Q: What does DFT (PBEsol) give for Ga4SnSb2S (space group I-42m, #121)?
A: The shear modulus (VRH average) is 28.69 GPa, the isotropic Young's modulus in the Voigt–Reuss–Hill (VRH) scheme is 72.41 GPa, the stiffness matrix element C11 is 77.25 GPa, the stiffness matrix element C12 is 38.78 GPa, the stiffness matrix element C13 is 37.22 GPa and the stiffness matrix element C33 is 75.46 GPa.

Task: estimate the PET-OMat-S (machine-learned potential) result for ScCdGa (space group P-6m2).
Answer: shear modulus (VRH average) 38.84 GPa, isotropic Young's modulus in the Voigt–Reuss–Hill (VRH) scheme 98.59 GPa, stiffness matrix element C11 128.8 GPa, stiffness matrix element C12 54.62 GPa, stiffness matrix element C13 45.85 GPa and stiffness matrix element C33 98.22 GPa

Q: What does SevenNet-l3i5 (machine-learned potential) give for MgAg2SnS4 (space group I-42m, #121)?
A: The shear modulus (VRH average) is 14.90 GPa, the isotropic Young's modulus in the Voigt–Reuss–Hill (VRH) scheme is 40.74 GPa, the stiffness matrix element C11 is 60.16 GPa, the stiffness matrix element C12 is 46.68 GPa, the stiffness matrix element C13 is 44.12 GPa and the stiffness matrix element C33 is 69.42 GPa.

Task: estimate the MACE-MPA-0 (machine-learned potential) result for V5WC3 (space group P3m1).
Answer: shear modulus (VRH average) 92.17 GPa, isotropic Young's modulus in the Voigt–Reuss–Hill (VRH) scheme 246.5 GPa, stiffness matrix element C11 407.7 GPa, stiffness matrix element C12 164.3 GPa, stiffness matrix element C13 176.4 GPa and stiffness matrix element C33 418.5 GPa

Q: What does PET-OMAD-S (machine-learned potential) give for 4H-SiC (space group P63mc, #186) (pressure: 7.5 GPa)?
A: The shear modulus (VRH average) is 180.5 GPa, the isotropic Young's modulus in the Voigt–Reuss–Hill (VRH) scheme is 434.0 GPa, the stiffness matrix element C11 is 511.1 GPa, the stiffness matrix element C12 is 142.0 GPa, the stiffness matrix element C13 is 75.43 GPa and the stiffness matrix element C33 is 577.6 GPa.
Measurements on SiC (4H, P63mc) find a Young's modulus of 480 GPa (single crystal, 298 K, p-type layer, doubly-clamped beams, resonant beam frequency). Measurements on SiC (4H, P63mc) at ambient pressure find a C13 of 52 GPa (300 K) and a C33 of 553 GPa (300 K). Measurements on SiC (alpha, P63mc) at ambient pressure find a shear modulus of 192 GPa (293 K). Measurements on SiC (hexagonal (4H, 6H), P63mc) at ambient pressure find a C11 of 502 GPa (single crystal, one value given for both 4H and 6H) and a C12 of 95 GPa (single crystal, one value given for both 4H and 6H).

Task: estimate the PBEsol+D3(BJ) result for KNa2Bi (space group Fm-3m, #225) (lattice fixed to that of KNa2Sb).
Answer: shear modulus (VRH average) 19.49 GPa, isotropic Young's modulus in the Voigt–Reuss–Hill (VRH) scheme 46.80 GPa, stiffness matrix element C11 42.64 GPa, stiffness matrix element C12 17.79 GPa and stiffness matrix element C44 26.35 GPa

Q: What does DFT (PBEsol) give for Au3PSe4 (space group Pmn21, #31)?
A: The shear modulus (VRH average) is 9.84 GPa, the isotropic Young's modulus in the Voigt–Reuss–Hill (VRH) scheme is 27.55 GPa, the Poisson's ratio (Hill) is 0.400, the longitudinal sound speed in the polycrystalline material is 2.647 km/s, the vt (polycrystal) is 1.083 km/s and the Debye temperature ΘD from the average sound velocity is 128.0 K.

Q: What does PET-MAD-S 1.6 (machine-learned potential) give for V4SnB2Se (space group P-6m2, #187)?
A: The shear modulus (VRH average) is 105.3 GPa, the isotropic Young's modulus in the Voigt–Reuss–Hill (VRH) scheme is 254.2 GPa, the stiffness matrix element C11 is 280.2 GPa, the stiffness matrix element C12 is 74.25 GPa, the stiffness matrix element C13 is 91.42 GPa and the stiffness matrix element C33 is 226.9 GPa.

Task: estimate the PET-OMat-S (machine-learned potential) result for Sr2CuPbTe4 (space group P2/m, #10).
Answer: shear modulus (VRH average) 15.87 GPa, isotropic Young's modulus in the Voigt–Reuss–Hill (VRH) scheme 40.60 GPa, Poisson's ratio (Hill) 0.279, longitudinal sound speed in the polycrystalline material 2.993 km/s, vt (polycrystal) 1.656 km/s and Debye temperature ΘD from the average sound velocity 169.1 K

Task: estimate the MACE-MPA-0 (machine-learned potential) result for TiHf3Mo2C3 (space group P3m1, #156).
Answer: shear modulus (VRH average) 53.84 GPa, isotropic Young's modulus in the Voigt–Reuss–Hill (VRH) scheme 146.7 GPa, stiffness matrix element C11 330.4 GPa, stiffness matrix element C12 106.9 GPa, stiffness matrix element C13 98.90 GPa and stiffness matrix element C33 323.4 GPa

Q: What does MACE-MPA-0 (machine-learned potential) give for Ca2AuAs (space group R3m, #160)?
A: The shear modulus (VRH average) is 13.10 GPa, the isotropic Young's modulus in the Voigt–Reuss–Hill (VRH) scheme is 34.89 GPa, the stiffness matrix element C11 is 54.90 GPa, the stiffness matrix element C12 is 27.74 GPa, the stiffness matrix element C13 is 20.37 GPa and the stiffness matrix element C33 is 64.36 GPa.

Q: What does PET-MAD-S 1.6 (machine-learned potential) give for ScGeS (space group P4/nmm, #129)?
A: The shear modulus (VRH average) is 62.04 GPa, the isotropic Young's modulus in the Voigt–Reuss–Hill (VRH) scheme is 154.0 GPa, the stiffness matrix element C11 is 197.0 GPa, the stiffness matrix element C12 is 67.50 GPa, the stiffness matrix element C13 is 51.05 GPa and the stiffness matrix element C33 is 163.9 GPa.

Task: estimate the DFT (PBEsol) result for TaNbAg3 (space group Cmcm, #63).
Answer: shear modulus (VRH average) 38.37 GPa, isotropic Young's modulus in the Voigt–Reuss–Hill (VRH) scheme 106.6 GPa, Poisson's ratio (Hill) 0.389, longitudinal sound speed in the polycrystalline material 4.226 km/s, vt (polycrystal) 1.802 km/s and Debye temperature ΘD from the average sound velocity 236.8 K

Task: estimate the DFT (PBEsol) result for AgGaTe2 (space group I-42d, #122).
Answer: shear modulus (VRH average) 18.15 GPa, isotropic Young's modulus in the Voigt–Reuss–Hill (VRH) scheme 48.47 GPa, stiffness matrix element C11 65.69 GPa, stiffness matrix element C12 41.57 GPa, stiffness matrix element C13 41.44 GPa and stiffness matrix element C33 62.12 GPa

Task: estimate the PET-OMAD-S (machine-learned potential) result for KNa2Au3SbP (space group R3m).
Answer: shear modulus (VRH average) 12.62 GPa, isotropic Young's modulus in the Voigt–Reuss–Hill (VRH) scheme 33.35 GPa, maximum phonon frequency at Γ (simulation cell) 325.4 1/cm, mixing energy relative to KNa2Au3P2 and KNa2Au3Sb2 in the R-3m structure 8.659 meV atom⁻¹, Poisson's ratio (Hill) 0.322 and longitudinal sound speed in the polycrystalline material 2.601 km/s

Task: estimate the SevenNet-l3i5 (machine-learned potential) result for MgPd2Ga (space group P4/mmm).
Answer: shear modulus (VRH average) 29.05 GPa, isotropic Young's modulus in the Voigt–Reuss–Hill (VRH) scheme 81.12 GPa, stiffness matrix element C11 162.7 GPa, stiffness matrix element C12 102.8 GPa, stiffness matrix element C13 120.8 GPa and stiffness matrix element C33 161.5 GPa

Task: estimate the SevenNet-0 (machine-learned potential) result for VCu2 (space group P6/mmm).
Answer: shear modulus (VRH average) 69.47 GPa, isotropic Young's modulus in the Voigt–Reuss–Hill (VRH) scheme 183.4 GPa, stiffness matrix element C11 279.5 GPa, stiffness matrix element C12 117.7 GPa, stiffness matrix element C13 112.5 GPa and stiffness matrix element C33 283.3 GPa

Task: estimate the PET-OMAD-S (machine-learned potential) result for CdSn2Se2Te (space group P3m1).
Answer: shear modulus (VRH average) 8.91 GPa, isotropic Young's modulus in the Voigt–Reuss–Hill (VRH) scheme 25.03 GPa, stiffness matrix element C11 75.92 GPa, stiffness matrix element C12 37.10 GPa, stiffness matrix element C13 49.61 GPa and stiffness matrix element C33 45.06 GPa

Task: estimate the PET-OMat-S (machine-learned potential) result for Ga5N4As (space group Imm2).
Answer: shear modulus (VRH average) 81.19 GPa, isotropic Young's modulus in the Voigt–Reuss–Hill (VRH) scheme 201.2 GPa, Poisson's ratio (Hill) 0.239, empirically estimated Vickers hardness 12.26 GPa, longitudinal sound speed in the polycrystalline material 6.349 km/s and vt (polycrystal) 3.717 km/s

Task: estimate the PET-OMAD-S (machine-learned potential) result for HfGaS (space group P4/nmm, #129).
Answer: shear modulus (VRH average) 60.09 GPa, isotropic Young's modulus in the Voigt–Reuss–Hill (VRH) scheme 155.8 GPa, stiffness matrix element C11 186.7 GPa, stiffness matrix element C12 139.5 GPa, stiffness matrix element C13 65.34 GPa and stiffness matrix element C33 237.0 GPa

Task: estimate the rev-vdW-DF2 result for MgGa2Se4 (space group R-3m).
Answer: shear modulus (VRH average) 18.39 GPa, isotropic Young's modulus in the Voigt–Reuss–Hill (VRH) scheme 46.64 GPa, stiffness matrix element C11 81.77 GPa, stiffness matrix element C12 33.61 GPa and stiffness matrix element C13 12.48 GPa

Q: What does SevenNet-l3i5 (machine-learned potential) give for BaLaNi2Sb2 (space group P-3m1, #164)?
A: The shear modulus (VRH average) is 21.71 GPa, the isotropic Young's modulus in the Voigt–Reuss–Hill (VRH) scheme is 58.34 GPa, the stiffness matrix element C11 is 108.8 GPa, the stiffness matrix element C12 is 69.36 GPa, the stiffness matrix element C13 is 37.43 GPa and the stiffness matrix element C33 is 76.20 GPa.

Task: estimate the DFT (PBEsol) result for SrMgPO4F (space group C2/c, #15).
Answer: shear modulus (VRH average) 44.89 GPa, isotropic Young's modulus in the Voigt–Reuss–Hill (VRH) scheme 116.2 GPa, Poisson's ratio (Hill) 0.294, longitudinal sound speed in the polycrystalline material 6.319 km/s and vt (polycrystal) 3.413 km/s

Task: estimate the PET-MAD-S 1.6 (machine-learned potential) result for SrAu2ZnSn (space group I-4m2).
Answer: shear modulus (VRH average) 17.69 GPa, isotropic Young's modulus in the Voigt–Reuss–Hill (VRH) scheme 48.94 GPa, stiffness matrix element C11 92.58 GPa, stiffness matrix element C12 43.77 GPa, stiffness matrix element C13 69.07 GPa and stiffness matrix element C33 96.06 GPa